Crystal & Case & Theory & Shortest V-H distance [Å] \\
\hline
V adatom on free-standing single-layer hexagonal BN with a four-atom vacancy (one N plus its three nearest neighbours) whose 6 rim atoms are singly H-terminated & at the saddle point for penetration through the sheet & r2SCAN+rVV10 & 2.19 \\